First-principles data

r2SCAN run on ordered BeTe0.6Se0.4 (space group C2), temperature: 300 finished: κL along the highest-κ direction at 300 K (r2SCAN, BTE) = 37.64 W m⁻¹ K⁻¹, isotopically pure average lattice thermal conductivity at 300 K (r2SCAN, BTE) = 50.38 W m⁻¹ K⁻¹, four-phonon contribution to the total scattering rate of heat-carrying phonons at 300 K (BTE, r2SCAN) = 5.3 %, Λ at κ_cum/κL = 0.5 (r2SCAN phonon BTE, 300 K) = 191.6 nm, aa component of the lattice thermal conductivity tensor at 300 K (BTE with r2SCAN force constants) = 35.09 W m⁻¹ K⁻¹, κph(300 K) parallel to b from the Peierls–Boltzmann equation at the r²SCAN level = 34.31 W m⁻¹ K⁻¹